DFT results

Calculations on the H-WSTe/MoSe2 heterobilayer with AbA CaC stacking (top layer Te-W-S from the bottom up) (site order bottom to top, uppercase = anion, coherently strained layers) with optB86b-vdW (remark: not checked against measurements) yield an electrostatic potential step (vacuum above minus below) of -1203.4 mV, an interlayer shear mode of rigid layers of 17.0 cm-1 and an interlayer breathing mode of rigid layers of 27.1 cm-1.
Calculations on a substitutional chlorine impurity (Cl_O) in amorphous In2O3 (at an O site with original In–O bond lengths of 2.09, 2.14, 2.21 and 2.27 Å) with DD-PBE0 (remark: a learned potential made the glass; not checked against measurements; one site in one model; includes a lasting rearrangement of the glass; a lower form of another sort isn't counted) yield a transition level below conduction band (+1/-1) of -0.62 eV.
Calculations on the gas-phase dissociation FeCp → Fe + Cp with r2SCAN-D4//ωB97X-D3(BJ) (remark: not checked against measurements; a ground state's spin is unsure) yield a bond dissociation energy at 0 K of 2.90 eV.
Calculations on the reaction N-H* + PH2(tBu) → N-PH2* + isobutane (PH2(tBu) = (tert-butyl)phosphine) on amorphous Si3N4 with surface densities of 4.3 NH2 and 4.3 NH per nm² (1.16 nm² surface unit cell) with rev-vdW-DF2//r2SCAN+rVV10 (remark: r2SCAN+rVV10 missed its lab check on barriers; its edge-sharing tetrahedra may be unusually reactive; one patch of a glass that a learned potential made; the slab has a lower form) yield an activation barrier (from the adsorbed state) of 2.55 eV and a transition-state energy (relative to the separated reactants) of 2.08 eV.
Calculations on a Mo atom (in F4Mo; bonded to 4 F, and to 2 O of the surface) of reacted MoF6 (split into F4Mo (on Mo and O) and 2 × F (on Mo)) on 0.5 ML O(3-fold hollow)/Mo(110)-(2×1) (surface coverage 0.89 nm⁻²) with RPBE ΔSCF on r2SCAN+rVV10 geometries (remark: not checked against measurements; other products may be lower; less sure for a transition metal in a compound) yield a core-level Mo 3d5/2 binding-energy shift (relative to Mo bonded to 6 F in gaseous MoF6, after adding the adsorbate-free surface's work function) of -7.58 eV.
Calculations on the aqueous reaction H2O2 + Zr(OH)3(OHf(OH)3) → Hf(OH)3(OOH) + Zr(OH)4 (undissociated molecules at 1 mol/L in pure water, no explicit solvent) with ωB97M-V/SMD//B3LYP-D4 (remark: checked against only a few measurements) yield a Gibbs energy of reaction at 25 °C of 1.4 kJ/mol and an electronic energy of reaction of 18.9 kJ/mol.
Calculations on B incorporated on the Al sublattice in GaAl7N8 [Cm, monoclinic] (ordered-alloy cell, site 4b, N coordination number 4, mean interatomic distance to these N atoms 1.89 Å) with r2SCAN with HSE06 band edges + a polaron self-interaction correction (remark: may be too deep; a charge may not be stable; the host's gap may be too narrow) yield a transition level above valence band (+1/0) of 0.09 eV and a transition level below conduction band (+1/0) of 5.14 eV.
With HSE06 on r2SCAN+rVV10 geometries, we obtain for tetragonal (P42/nmc) HfO2 (clamped to the polar phase's (101) plane at +3% biaxial strain, in its own lowest orientation) (remark: not checked against measurements; the tetragonal cell is distorted, and is tetragonal only on average) a calculated band gap of 6.5 eV.
Calculations on the H–Ni pair (neutral atoms, isolated) (lowest electronic state identified) with scalar-relativistic r2SCAN yield a highest occupied orbital energy (1.2 Å apart) of -5.04 eV.
Calculations on interstitial O in amorphous In-Ga-Zn oxide (In:Ga:Zn = 10:1:1) (at a site where it rests at charge 0 as a peroxide ion, with O bonded to In at 2.13 Å, In at 2.20 Å, and O bonded to In at 2.14 Å, In at 2.29 Å, In at 2.47 Å, Fermi level at the conduction band minimum, against ½O2) with HSE06 (remark: a learned potential made the glass; not checked against measurements, and a related check on crystals missed; one site in one model) yield a formation energy (charge 0) of 1.08 eV and a formation energy (charge -2) of -0.42 eV.
Calculations on the gas-phase reaction RuCl3 + H2 → RuHCl2 + HCl with r2SCAN-D4//PBE0-D3(BJ) (remark: not checked against measurements) yield a reaction enthalpy at 298 K of 30.8 kJ/mol.
Calculations on a Ga atom (bonded to 4 O at 1.81 to 1.90 Å) in amorphous InGaZnO4 of low density (4.75 g/cm³) (defect-free, quenched sample 7) with HSE06 on r2SCAN geometries (remark: such values missed their lab check; a learned potential made the glass) yield a quadrupole coupling C_Q of ⁷¹Ga of 27.7 MHz.